the reaction Sc(Me-amd)3* → Sc(Me-amd)2* + Me-amd* on Sc/Si-terminated ScSi(010) (axes c < a < b), Me-amd: N,N'-dimethylacetamidinate; rev-vdW-DF2 (remark: DFT didn't follow the whole path); scandium-nitrogen distance in the activated complex (bond being broken) 3.28 Å; absolute value of the transition-state imaginary frequency, frozen slab 42 cm^-1; net QTAIM charge on the adsorbate in the transition state -1.57 e; zero-point vibrational energy correction to the forward reaction barrier -0.09 eV